* unsupported (110) thin film of fluorite-structured CeO2 (Fm-3m) with 8 cation layers, per face and per 42 Å² cell: 1 O exchanged, each for 2 Cl: LDA on r2SCAN+rVV10 geometries (remark: not checked against measurements) surface energy per unit area (mean of both faces, relative to the crystal and free HCl and H2O at 0 K) 0.5 J/m2, energy relative to the bulk cubic (fluorite, Fm-3m) phase and free HCl and H2O at 0 K 169.2 meV per cation, energy of the exchange reaction between the bare film and HCl, evolving H2O, per O replaced by 2 Cl (negative if exothermic) -2.133 eV, absolute value of the vacuum-level discontinuity across the film 0.00 eV
* free-standing Hf0.5Zr0.5O2 slab (parent phase: monoclinic P21/c, orientation: (010), cation layers: 6), alternating Hf/Zr layers, 1 substitution(s) of 2 Cl for one O per 27 Å² cell on each side: HSE06 on r2SCAN+rVV10 geometries (remark: not checked against measurements) surface energy per unit area (mean of both faces, relative to the crystal and free HCl and H2O at 0 K) 1.1 J/m2, relative energy (references: monoclinic P21/c bulk, free HCl and free H2O, 0 K) 295.7 meV per cation, energy of the exchange reaction between the bare film and HCl, evolving H2O, per O replaced by 2 Cl (negative if exothermic) -0.472 eV, absolute value of the vacuum-level discontinuity across the film 0.47 eV, IP − IP_bare (each from the bulk valence band edge and averaged over both faces) 0.16 eV
* free-standing HfO2 slab (parent phase: monoclinic P21/c, orientation: (001), cation layers: 6), H2O adsorbed on both faces, 1 per 26 Å² on each: r2SCAN+rVV10 (remark: this method missed its lab check) surface energy per unit area (mean of both faces, relative to the crystal and free H2O at 0 K) 0.6 J/m2, reaction energy per H2O taken up by the bare film (negative if exothermic) -2.316 eV
* TiAl3 (No. 139), (110) surface plane, outer planes as cut: Al2/AlTi/Al2/AlTi at depths of 0.0/1.4/2.7/4.1 Å, axes: 3.8 × 3.8 × 8.6 Å: RPBE//rev-vdW-DF2 (remark: not checked against measurements) surface energy per unit area (at mid-range chemical potentials) 1.2 J/m2
* MoSi2, (2 2 -1)-oriented surface, C11b structure, unreconstructed, vicinal to (110), lowest-energy edge termination in PBEsol at midway chemical potentials, whose least coordinated atom is Si with 5 neighbours, with 1 more Si atom per period than the crystal and its terraces would have: DFT (PBEsol) (remark: not checked against measurements) surface energy per unit area (chemical potentials midway between the pure elements' limits) 2.5 J/m2
* Pbcn GeO2 (100) slab model (α-PbO2 prototype, 8 cation layers, no substrate), pristine surface, indexed using lattice parameters 4.3, 5.3 and 4.8 Å: one-shot HSE06 on r2SCAN+rVV10 orbitals and geometries (remark: not checked against measurements) surface energy per unit area (mean of both faces) 1.6 J/m2, relative energy E_rel (bulk P42/mnm rutile = 0) 440.6 meV per cation, E_rel of the parent bulk (ref. bulk rutile, P42/mnm) 115 meV per cation
* free-standing rutile (P42/mnm) TiO2(001) slab with 9 cation layers, zero adsorbate coverage: r2SCAN on r2SCAN+rVV10 geometries (remark: not checked against measurements) surface energy per unit area (mean of both faces) 1.6 J/m2, absolute value of the vacuum-level discontinuity across the film 0.00 eV
* a free-standing (100) film of 6 cation layers cut from antipolar orthorhombic (Pbca) ZrO2, indexed on a 10.1 × 5.3 × 5.1 Å cell, with 1 × (O replaced by 2 Cl) on each face per 27 Å² cell: r2SCAN+rVV10 (remark: not checked against measurements) surface energy per unit area (mean of both faces, relative to the crystal and free HCl and H2O at 0 K) 1.1 J/m2, relative energy (references: monoclinic P21/c bulk, free HCl and free H2O, 0 K) 327.1 meV per cation, energy of the parent bulk crystal relative to the bulk monoclinic (P21/c) phase 21.0 meV per cation, energy of the exchange reaction between the bare film and HCl, evolving H2O, per O replaced by 2 Cl (negative if exothermic) -1.701 eV, absolute value of the vacuum-level discontinuity across the film 0.00 eV, IP − IP_bare (each from the bulk valence band edge and averaged over both faces) 1.26 eV
* free-standing (110) film of 3 cation layers cut from zinc blende (F-43m) AlN, pristine surface, indexed using lattice parameters 4.4, 4.4 and 4.4 Å: r2SCAN+rVV10 (remark: not checked against measurements) surface energy per unit area (mean of both faces) 2.8 J/m2, E − E_bulk(wurtzite, P63mc) 1626.2 meV per cation, energy of the crystal that it was cut from relative to the bulk wurtzite (P63mc) phase 47.6 meV per cation, absolute value of the vacuum-level discontinuity across the film 0.00 eV
* Ir (No. 225), (211) surface plane: r2SCAN+rVV10//rev-vdW-DF2 (remark: not checked against measurements) surface energy per unit area 3.5 J/m2
* VSi2 (No. 180), (10-10) surface plane, outer planes as cut: V2/Si/Si2/V at depths of 0.0/0.7/1.3/2.0 Å: RPBE//rev-vdW-DF2 (remark: not checked against measurements) surface energy per unit area (at mid-range chemical potentials) 2.9 J/m2
* Rh (No. 225), (775) surface plane, unreconstructed (111) vicinal: RPBE on rescaled PBEsol geometries (remark: not checked against measurements) surface energy per unit area 2.0 J/m2
* TiN (No. 225), (3 -1 1)-oriented surface, unreconstructed, vicinal to (100), second most stable step-edge termination (PBEsol, mid-range chemical potentials), lowest-coordinated atom 3-fold Ti, deficit of 0.5 N atoms per period relative to bulk plus terraces: LDA on rescaled PBEsol geometries (remark: not checked against measurements) surface energy per unit area (chemical potentials midway between the pure elements' limits) 3.3 J/m2
* unsupported ultrathin film of alpha-phase Ga2O3 (corundum, R-3c) consisting of 6 cation layers parallel to (11-20), Miller indices referred to a 5.0 × 5.0 × 13.4 Å cell, 2 HF adsorbed per 39 Å² surface cell on each side: one-shot HSE06 on r2SCAN+rVV10 orbitals and geometries (remark: not checked against measurements) surface energy per unit area (mean of both faces, relative to the crystal and free HF at 0 K) 0.0 J/m2, energy relative to the bulk β (C2/m) phase and free HF at 0 K 64.5 meV per cation, energy of the crystal that it was cut from relative to the bulk β (C2/m) phase 72.4 meV per cation, reaction energy per HF taken up by the bare film (negative if exothermic) -1.765 eV
* TiSi2 (No. 70), (111) surface plane, outer planes as cut: Si/Si/Ti/Ti at depths of 0.0/0.9/1.3/2.2 Å, axes: 4.8 × 8.3 × 8.5 Å: r2SCAN+rVV10//rev-vdW-DF2 (remark: not checked against measurements) surface energy per unit area 1.9 J/m2
* Ni2Si (No. 62), (101) surface plane, outer planes as cut: Ni/Ni/Si/Ni at depths of 0.0/0.9/1.1/1.4 Å, axes: 5.0 × 3.7 × 7.0 Å: RPBE//rev-vdW-DF2 (remark: not checked against measurements) surface energy per unit area (at mid-range chemical potentials) 1.9 J/m2